Simulation summary

| crystal | case | theory | remark | result |
|---|---|---|---|---|
| F on O's site in amorphous In-Ga-Zn oxide (In:Ga:Zn = 1:3:6) | at an O site originally bonded to Ga at 1.83 Å, Zn at 2.04 Å, In at 2.13 Å | HSE06 (relaxed in HSE06) | a learned potential made the glass; not checked against measurements; one site in one model | reaction energy for filling the oxygen vacancy with ½F2 (charge state 0 → +1, Fermi level at the CBM, negative if favorable) -4.36 eV; reaction energy for filling the oxygen vacancy with ½F2 (charge state +2 → +1, Fermi level at the CBM, negative if favorable) -4.37 eV |
| N on O's site in amorphous InGaZnO4 | at an O site originally bonded to In at 2.06 Å, Zn at 2.16 Å, In at 2.21 Å, In at 2.24 Å | HISS | a learned potential made the glass; not checked against measurements, and a related check on crystals missed; one site in one model; includes a lasting rearrangement of the glass | reaction energy for filling the oxygen vacancy with ½N2 (charge state 0 → -1, Fermi level at the CBM, negative if favorable) 0.07 eV; reaction energy for filling the oxygen vacancy with ½N2 (charge state +2 → -1, Fermi level at the CBM, negative if favorable) -1.69 eV |
| Cl_O in amorphous In-Ga-Zn-O (In:Ga:Zn = 1:2:1) | averaged across sites | HSE06 (relaxed in HSE06) | a learned potential made the glass; not checked against measurements; the sites that gave a value needn't be typical | reaction energy for filling the oxygen vacancy with ½Cl2 (charge state 0 → +1, Fermi level at the CBM, negative if favorable) -1.84 eV; reaction energy for filling the oxygen vacancy with ½Cl2 (charge state +2 → +1, Fermi level at the CBM, negative if favorable) -2.41 eV |
| N on O's site in amorphous In-Ga oxide (In:Ga = 2:1) | at an O site originally bonded to Ga at 1.86 Å, Ga at 1.94 Å, In at 2.26 Å | HISS | a learned potential made the glass; not checked against measurements, and a related check on crystals missed; one site in one model | reaction energy for filling the oxygen vacancy with ½N2 (charge state 0 → -1, Fermi level at the CBM, negative if favorable) -1.15 eV; reaction energy for filling the oxygen vacancy with ½N2 (charge state +2 → -1, Fermi level at the CBM, negative if favorable) 0.08 eV |
| F_O in amorphous In-Ga-Zn-O (In:Ga:Zn = 4:1:1) | oxygen site, original nearest neighbors: Zn 2.02 Å, In 2.16 Å, In 2.16 Å, In 2.39 Å | HSE06 (relaxed in HSE06) | a learned potential made the glass; not checked against measurements; one site in one model | reaction energy for filling the oxygen vacancy with ½F2 (charge state 0 → +1, Fermi level at the CBM, negative if favorable) -4.76 eV; reaction energy for filling the oxygen vacancy with ½F2 (charge state +2 → +1, Fermi level at the CBM, negative if favorable) -4.42 eV |
| Cl_O in amorphous In-Ga-Zn-O (In:Ga:Zn = 10:1:1) | averaged across sites | HSE06 | a learned potential made the glass; not checked against measurements; the sites that gave a value needn't be typical | reaction energy for filling the oxygen vacancy with ½Cl2 (charge state 0 → +1, Fermi level at the CBM, negative if favorable) -1.77 eV; reaction energy for filling the oxygen vacancy with ½Cl2 (charge state +2 → +1, Fermi level at the CBM, negative if favorable) -1.40 eV |
| F_O in amorphous In-Ga-Zn-O (In:Ga:Zn = 2:3:1) | oxygen position formerly bound to one gallium (1.83 Å) and two indium atoms (2.01, 2.33 Å) | HISS | a learned potential made the glass; not checked against measurements; one site in one model | reaction energy for filling the oxygen vacancy with ½F2 (charge state 0 → +1, Fermi level at the CBM, negative if favorable) -3.26 eV; reaction energy for filling the oxygen vacancy with ½F2 (charge state +2 → +1, Fermi level at the CBM, negative if favorable) -5.72 eV |
| F_O in amorphous In-Ga-Zn-O (In:Ga:Zn = 1:1:4) | oxygen position formerly bound to one gallium (1.82 Å) and two zinc atoms (1.90, 1.94 Å) | r2SCAN | a learned potential made the glass; not checked against measurements; one site in one model | reaction energy for filling the oxygen vacancy with ½F2 (charge state 0 → +1, Fermi level at the CBM, negative if favorable) -4.40 eV; reaction energy for filling the oxygen vacancy with ½F2 (charge state +2 → +1, Fermi level at the CBM, negative if favorable) -4.55 eV |
| N dopant at the O site of amorphous In-Ga-O with cation ratio In:Ga = 1:2 | O site originally coordinated by two Ga at 1.94 and 1.97 Å and one In at 2.19 Å | HISS | a learned potential made the glass; not checked against measurements, and a related check on crystals missed; one site in one model | reaction energy for filling the oxygen vacancy with ½N2 (charge state 0 → -1, Fermi level at the CBM, negative if favorable) -0.19 eV; reaction energy for filling the oxygen vacancy with ½N2 (charge state +2 → -1, Fermi level at the CBM, negative if favorable) -0.33 eV |
| F dopant at the O site of amorphous In-Zn-O with cation ratio In:Zn = 1:1 | O site originally coordinated by two Zn at 1.87 and 1.95 Å and one In at 2.03 Å | r2SCAN | a learned potential made the glass; not checked against measurements; one site in one model | reaction energy for filling the oxygen vacancy with ½F2 (charge state 0 → +1, Fermi level at the CBM, negative if favorable) -4.23 eV; reaction energy for filling the oxygen vacancy with ½F2 (charge state +2 → +1, Fermi level at the CBM, negative if favorable) -3.94 eV |
| F dopant at the O site of amorphous In-Ga-O with cation ratio In:Ga = 1:1 | O site originally coordinated by two Ga at 1.84 and 1.84 Å and one In at 2.18 Å | HSE06 (relaxed in HSE06) | a learned potential made the glass; not checked against measurements; one site in one model | reaction energy for filling the oxygen vacancy with ½F2 (charge state 0 → +1, Fermi level at the CBM, negative if favorable) -4.26 eV; reaction energy for filling the oxygen vacancy with ½F2 (charge state +2 → +1, Fermi level at the CBM, negative if favorable) -4.03 eV |
| F dopant at the O site of amorphous In-Zn-O with cation ratio In:Zn = 2:1 | on the site of a host O formerly bound to In (2.13 Å), In (2.17 Å), In (2.18 Å) and In (2.24 Å) | DD-PBE0 | a learned potential made the glass; not checked against measurements; one site in one model | reaction energy for filling the oxygen vacancy with ½F2 (charge state +2 → +1, Fermi level at the CBM, negative if favorable) -3.55 eV |
| F on O's site in amorphous Ga-Zn oxide (Ga:Zn = 1:1) | at an O site originally bonded to Ga at 1.83 Å, Ga at 1.88 Å, Zn at 1.99 Å | r2SCAN | a learned potential made the glass; not checked against measurements; one site in one model | reaction energy for filling the oxygen vacancy with ½F2 (charge state 0 → +1, Fermi level at the CBM, negative if favorable) -4.33 eV; reaction energy for filling the oxygen vacancy with ½F2 (charge state +2 → +1, Fermi level at the CBM, negative if favorable) -5.18 eV |
| N on O's site in amorphous In-Ga-Zn oxide (In:Ga:Zn = 1:1:2) | mean over 4 sites with 2 Ga + 1 Zn around the replaced O | HSE06 | a learned potential made the glass; not checked against measurements, and a related check on crystals missed | reaction energy for filling the oxygen vacancy with ½N2 (charge state 0 → -1, Fermi level at the CBM, negative if favorable) -0.09 eV |
| N on O's site in amorphous In-Ga-Zn oxide (In:Ga:Zn = 3:1:1) | mean over sites | HSE06 (relaxed in HSE06) | a learned potential made the glass; not checked against measurements, and a related check on crystals missed; the sites that gave a value needn't be typical | reaction energy for filling the oxygen vacancy with ½N2 (charge state +2 → -1, Fermi level at the CBM, negative if favorable) 1.26 eV |
| F_O in amorphous In-Ga-Zn-O (In:Ga:Zn = 5:1:6) | averaged across sites | DD-PBE0 | a learned potential made the glass; not checked against measurements | reaction energy for filling the oxygen vacancy with ½F2 (charge state 0 → +1, Fermi level at the CBM, negative if favorable) -3.99 eV |
| N dopant at the O site of amorphous In-Ga-O with cation ratio In:Ga = 3:1 | O site originally coordinated by two Ga at 1.93 and 1.93 Å and one In at 2.13 Å | HISS | a learned potential made the glass; not checked against measurements, and a related check on crystals missed; one site in one model | reaction energy for filling the oxygen vacancy with ½N2 (charge state 0 → -1, Fermi level at the CBM, negative if favorable) 0.18 eV; reaction energy for filling the oxygen vacancy with ½N2 (charge state +2 → -1, Fermi level at the CBM, negative if favorable) 0.86 eV |
| Cl_O in amorphous In-Ga-Zn-O (In:Ga:Zn = 4:2:3) | at an O site with original In–O bond lengths of 2.05, 2.10 and 2.11 Å | r2SCAN | a learned potential made the glass; not checked against measurements; one site in one model | reaction energy for filling the oxygen vacancy with ½Cl2 (charge state 0 → +1, Fermi level at the CBM, negative if favorable) -1.85 eV; reaction energy for filling the oxygen vacancy with ½Cl2 (charge state +2 → +1, Fermi level at the CBM, negative if favorable) -1.80 eV |
| N on O's site in amorphous Ga-Zn oxide (Ga:Zn = 2:1) | at an O site originally bonded to Ga at 1.83 Å, Ga at 1.94 Å, Zn at 2.09 Å | DD-PBE0 | a learned potential made the glass; not checked against measurements, and a related check on crystals missed; one site in one model | reaction energy for filling the oxygen vacancy with ½N2 (charge state 0 → -1, Fermi level at the CBM, negative if favorable) -0.80 eV; reaction energy for filling the oxygen vacancy with ½N2 (charge state +2 → -1, Fermi level at the CBM, negative if favorable) -3.29 eV |
| F dopant at the O site of amorphous In-Zn-O with cation ratio In:Zn = 1:2 | on a fourfold-coordinated O site with Zn (1.92, 1.99, 2.06 Å) and In (2.28 Å) neighbors in the pristine host | DD-PBE0 | a learned potential made the glass; not checked against measurements; one site in one model; includes a lasting rearrangement of the glass | reaction energy for filling the oxygen vacancy with ½F2 (charge state 0 → +1, Fermi level at the CBM, negative if favorable) -4.31 eV; reaction energy for filling the oxygen vacancy with ½F2 (charge state +2 → +1, Fermi level at the CBM, negative if favorable) -4.50 eV |
| F_O in amorphous In-Ga-Zn-O (In:Ga:Zn = 3:1:2) | at an O site with original In–O bond lengths of 2.03, 2.05 and 2.08 Å | HSE06 | a learned potential made the glass; not checked against measurements; one site in one model | reaction energy for filling the oxygen vacancy with ½F2 (charge state 0 → +1, Fermi level at the CBM, negative if favorable) -4.24 eV; reaction energy for filling the oxygen vacancy with ½F2 (charge state +2 → +1, Fermi level at the CBM, negative if favorable) -5.26 eV |
| F_O in amorphous In-Ga-Zn-O (In:Ga:Zn = 2:1:3) | O site, d(O–Zn) = 1.94, 1.97 Å and d(O–In) = 2.12, 2.27 Å in the pristine structure | DD-PBE0 | a learned potential made the glass; not checked against measurements; one site in one model | reaction energy for filling the oxygen vacancy with ½F2 (charge state 0 → +1, Fermi level at the CBM, negative if favorable) -3.89 eV; reaction energy for filling the oxygen vacancy with ½F2 (charge state +2 → +1, Fermi level at the CBM, negative if favorable) -4.25 eV |
| Cl_O in amorphous In-Ga-Zn-O (In:Ga:Zn = 2:1:2) | oxygen site, original nearest neighbors: Ga 1.82 Å, In 2.17 Å, In 2.27 Å, In 2.31 Å | HSE06 (relaxed in HSE06) | a learned potential made the glass; not checked against measurements; one site in one model | reaction energy for filling the oxygen vacancy with ½Cl2 (charge state 0 → +1, Fermi level at the CBM, negative if favorable) -1.25 eV; reaction energy for filling the oxygen vacancy with ½Cl2 (charge state +2 → +1, Fermi level at the CBM, negative if favorable) -1.32 eV |
| Cl dopant at the O site of amorphous In-Zn-O with cation ratio In:Zn = 1:5 | O site, d(O–Zn) = 1.98, 2.01 Å and d(O–In) = 2.16, 2.23 Å in the pristine structure | r2SCAN | a learned potential made the glass; not checked against measurements; one site in one model | reaction energy for filling the oxygen vacancy with ½Cl2 (charge state 0 → +1, Fermi level at the CBM, negative if favorable) -2.87 eV; reaction energy for filling the oxygen vacancy with ½Cl2 (charge state +2 → +1, Fermi level at the CBM, negative if favorable) -2.46 eV |
| F on O's site in amorphous In-Ga-Zn oxide (In:Ga:Zn = 2:1:1) | at an O site originally bonded to Zn at 1.99 Å, Zn at 2.02 Å, In at 2.15 Å, In at 2.17 Å | r2SCAN | a learned potential made the glass; not checked against measurements; one site in one model | reaction energy for filling the oxygen vacancy with ½F2 (charge state 0 → +1, Fermi level at the CBM, negative if favorable) -5.14 eV; reaction energy for filling the oxygen vacancy with ½F2 (charge state +2 → +1, Fermi level at the CBM, negative if favorable) -5.24 eV |
| N occupying the oxygen site in a-In2O3 | at an O site with original In–O bond lengths of 2.09, 2.14 and 2.17 Å | r2SCAN | a learned potential made the glass; not checked against measurements, and a related check on crystals missed; one site in one model | reaction energy for filling the oxygen vacancy with ½N2 (charge state +2 → -1, Fermi level at the CBM, negative if favorable) 3.31 eV |
| F on O's site in amorphous In-Zn oxide (In:Zn = 5:1) | at an O site originally bonded to In at 2.08 Å, In at 2.13 Å, In at 2.17 Å, In at 2.27 Å | HISS | a learned potential made the glass; not checked against measurements; one site in one model; includes a lasting rearrangement of the glass | reaction energy for filling the oxygen vacancy with ½F2 (charge state 0 → +1, Fermi level at the CBM, negative if favorable) -5.20 eV; reaction energy for filling the oxygen vacancy with ½F2 (charge state +2 → +1, Fermi level at the CBM, negative if favorable) -4.91 eV |
| F occupying the oxygen site in a-Ga2O3 | at an O site with original Ga–O bond lengths of 1.83, 1.91 and 1.92 Å | DD-PBE0 | a learned potential made the glass; not checked against measurements; one site in one model | reaction energy for filling the oxygen vacancy with ½F2 (charge state 0 → +1, Fermi level at the CBM, negative if favorable) -2.93 eV; reaction energy for filling the oxygen vacancy with ½F2 (charge state +2 → +1, Fermi level at the CBM, negative if favorable) -5.39 eV |
| F dopant at the O site of amorphous Ga-Zn-O with cation ratio Ga:Zn = 1:5 | oxygen site, original nearest neighbors: Ga 1.87 Å, Zn 2.02 Å, Zn 2.03 Å, Zn 2.12 Å | HISS | a learned potential made the glass; not checked against measurements; one site in one model | reaction energy for filling the oxygen vacancy with ½F2 (charge state 0 → +1, Fermi level at the CBM, negative if favorable) -4.57 eV; reaction energy for filling the oxygen vacancy with ½F2 (charge state +2 → +1, Fermi level at the CBM, negative if favorable) -5.13 eV |
| Cl on O's site in amorphous In-Ga-Zn oxide (In:Ga:Zn = 5:1:3) | at an O site originally bonded to Zn at 1.99 Å, In at 2.05 Å, In at 2.09 Å | DD-PBE0 | a learned potential made the glass; not checked against measurements; one site in one model | reaction energy for filling the oxygen vacancy with ½Cl2 (charge state 0 → +1, Fermi level at the CBM, negative if favorable) -1.49 eV; reaction energy for filling the oxygen vacancy with ½Cl2 (charge state +2 → +1, Fermi level at the CBM, negative if favorable) -2.17 eV |